Zn6P3BrCl2 (P31m) was studied in r²SCAN+D4+SOC (remark: doubtful: the cell and its end members may not have kept one structure), where its mixing enthalpy with respect to P3m1 Zn₂PBr and P3m1 Zn₂PCl equals -0.177 meV/atom.